{"formula": "reaction Si2H6* → 2 SiH3* on Co/Si-terminated CoSi(100) precovered with 1.9 (Cp) per nm²", "case": "simulation cell of 1.56 nm² in the surface plane", "xc": "rev-vdW-DF2", "remark": "this method missed its lab check on clean surfaces' barriers; the clean surface's value is doubtful; the clean surface's cell may differ in width", "coverage-induced shift of the transition-state energy from its clean-surface value, both relative to the gas phase [eV]": -0.01}